First-principles data

r2SCAN+U predicts that β-manganese dioxide has a bulk elastic modulus of 249 GPa. Experiment gives it a bulk modulus of 260 GPa (pyrolusite, isothermal).
r2SCAN+rVV10 gives ReLi$_{2}$Cl$_{6}$ (C2/m, monoclinic) a mass density of 3.51 g cm⁻³, an energy above the convex hull of competing phases of 90 meV atom⁻¹ and a cohesion energy of 3.48 eV/atom.
r2SCAN+U predicts that Y2MgMnO6 (P21/c) (remark: the magnetic order is undecided) has a maximum magnetic moment on an individual atom of 2.60 μB, a magnetization of 0.32 T and a magnetic energy difference ΔE = E$_{other}$ − E$_{FM}$ (lowest-energy other order) of 0.0 meV per magnetic atom.
DFT-r2SCAN predicts that Y2Te3 (P42/nmc) has an average volume per atom of 31.7 Å³ per atom.
r2SCAN+U gives Co$_{2}$Rb$_{2}$O$_{5}$ (C2/c, monoclinic) an average volume per atom of 16.9 Å³ per atom.
DFT-PBE gives BeZnS$_{2}$ (I-42d, tetragonal) an average volume per atom of 18.0 Å³ per atom.
DFT-PBE predicts that tetragonal Heusler MnRh$_{2}$Sb has a formation energy per atom of -0.32 eV/atom.
DFT-r2SCAN gives Zr$_{3}$Mg$_{2}$ (I4/mmm, tetragonal) an average volume per atom of 22.9 Å³ per atom.
DFT-r2SCAN predicts that AuNaSe (Cmcm, orthorhombic) has a bulk elastic modulus of 20 GPa.
DFT-r2SCAN predicts that TaRhBa$_{2}$Se$_{6}$ (P-3m1, trigonal) has a formation energy per atom of -1.41 eV/atom.
DFT-r2SCAN gives barium vanadium sulfide (P4/mmm, tetragonal) a mass density of 4.41 g cm⁻³, a cohesion energy of 4.63 eV/atom and a density of states at the Fermi level of 0.60 per eV per atom. Experiment gives BaVS3 (hexagonal, P63/mmc) a density of 4.28 g/cm³ (X-ray diffraction).
DFT-r2SCAN predicts that Li2ZnSiO4 (P-42m) has a shear modulus of 55 GPa and a Young modulus of 141 GPa.